First-principles data

When Li on B's site in zinc-blende BP (F-43m) (with the pure elements as reservoirs) is calculated with rev-vdW-DF2 with HSE06 band edges (remark: not checked against measurements), the midgap formation energy is 3.55 eV and the stable charge state q at midgap E_F is -1 e.

We ran HSE06 on the point defect Re_Ga in CuAu-ordered GaAlAs2 (atomically ordered alloy, each species in equilibrium with its pure elemental phase) (remark: a hybrid suits this metal reservoir poorly; not checked against measurements) and found that its midgap formation energy is 3.47 eV, its stable charge state q at midgap E_F is 0.00 e, its energy of formation for net charge +2 with the electron chemical potential at the VBM is 2.87 eV, its energy of formation for net charge +1 with the electron chemical potential at the VBM is 2.91 eV, its energy of formation for net charge 0 with the electron chemical potential at the VBM is 3.47 eV and its energy of formation for net charge -1 with the electron chemical potential at the VBM is 5.23 eV.

When Re on Ta's site in Ta3N5 (Cmcm) (on the 8f site with 6 N neighbours at a mean 2.09 Å, with the pure elements as reservoirs) is calculated with HSE06 (remark: a hybrid suits this metal reservoir poorly; not checked against measurements), the midgap formation energy is 3.79 eV, the stable charge state q at midgap E_F is 2 e, the energy of formation for net charge +2 with the electron chemical potential at the VBM is 1.52 eV, the energy of formation for net charge +1 with the electron chemical potential at the VBM is 2.87 eV, the energy of formation for net charge 0 with the electron chemical potential at the VBM is 4.56 eV and the energy of formation for net charge -1 with the electron chemical potential at the VBM is 6.58 eV.

When the point defect Ni_Mg in Mg3CdTe4 (P-43m, No. 215) (atomically ordered alloy, each species in equilibrium with its pure elemental phase) is calculated with r²SCAN+rVV10 with HSE06 band edges (remark: not checked against measurements), the midgap formation energy is 2.58 eV and the stable charge state q at midgap E_F is 0.00 e.

When the point defect As_Mg in MgZnSe2 (P-4m2, No. 115) (atomically ordered alloy, each species in equilibrium with its pure elemental phase) is calculated with rev-vdW-DF2 with HSE06 band edges (remark: not checked against measurements), the midgap formation energy is 3.44 eV and the stable charge state q at midgap E_F is 1 e.

We ran r²SCAN+rVV10 with HSE06 band edges on the point defect Pd_Al in GaAlSb2 (P-4m2, No. 115) (atomically ordered alloy, each species in equilibrium with its pure elemental phase) (remark: not checked against measurements) and found that its midgap formation energy is 1.57 eV and its stable charge state q at midgap E_F is -1 e.

When As on La's site in rhombohedral LaAlO3 (R-3c) (with the pure elements as reservoirs) is calculated with rev-vdW-DF2 with HSE06 band edges (remark: not checked against measurements), the midgap formation energy is 7.77 eV and the stable charge state q at midgap E_F is 0.00 e.

When the point defect Er_Ti in tetragonal BaTiO3 (using elemental reference phases for the atomic chemical potentials) is calculated with r²SCAN with HSE06 band edges (remark: the perfect host is probably unstable at 0 K; the guest's 4f shell is frozen; not checked against measurements), the midgap formation energy is 1.01 eV and the stable charge state q at midgap E_F is -1 e.

We ran r²SCAN+rVV10 with HSE06 band edges on interstitial Pt in orthorhombic Sb2Se3 (Pnma) (with the pure elements as reservoirs) (remark: a lower state may be missing; not checked against measurements) and found that its midgap formation energy is 0.67 eV and its stable charge state q at midgap E_F is 0.00 e.

When the point defect Fe_i in rhombohedral InSe (using elemental reference phases for the atomic chemical potentials) is calculated with HSE06 (remark: a lower state may be missing; a hybrid suits this metal reservoir poorly; not checked against measurements), the midgap formation energy is 1.10 eV, the stable charge state q at midgap E_F is 2 e, the energy of formation for net charge +2 with the electron chemical potential at the VBM is -0.05 eV and the energy of formation for net charge +1 with the electron chemical potential at the VBM is 0.63 eV.

When the point defect Gd_Sr in tausonite (SrTiO3) (using elemental reference phases for the atomic chemical potentials) is calculated with HSE06 (remark: the guest's 4f shell is frozen; not checked against measurements), the midgap formation energy is -2.17 eV, the stable charge state q at midgap E_F is 1 e and the energy of formation for net charge +1 with the electron chemical potential at the VBM is -3.83 eV.

When the point defect Gd_Zn in MgZn3Se4 (P-43m, No. 215) (atomically ordered alloy, each species in equilibrium with its pure elemental phase) is calculated with rev-vdW-DF2 with HSE06 band edges (remark: the guest's 4f shell is frozen; not checked against measurements), the midgap formation energy is -1.61 eV and the stable charge state q at midgap E_F is 1 e.

We ran rev-vdW-DF2 with HSE06 band edges on the point defect Be_Ge in cristobalite-like GeSe2 (I-42d, No. 122) (using elemental reference phases for the atomic chemical potentials) (remark: not checked against measurements) and found that its midgap formation energy is 0.19 eV and its stable charge state q at midgap E_F is -2 e.

When interstitial C in luzonite Ga3AlAs4 (P-43m) (an ordered alloy, with the pure elements as reservoirs) is calculated with r²SCAN with HSE06 band edges (remark: a lower state may be missing; not checked against measurements), the midgap formation energy is 4.59 eV and the stable charge state q at midgap E_F is 0.00 e.

We ran HSE06 on the point defect Y_Zn in MgZn7Se8 (F-43m, No. 216) (ordered alloy, Wyckoff 4b, NN: 4 Se, d_avg = 2.47 Å, Δμ_i = 0 vs. pure elements) (remark: a hybrid suits this metal reservoir poorly; not checked against measurements) and found that its midgap formation energy is -1.91 eV, its stable charge state q at midgap E_F is 1 e and its energy of formation for net charge +1 with the electron chemical potential at the VBM is -3.15 eV.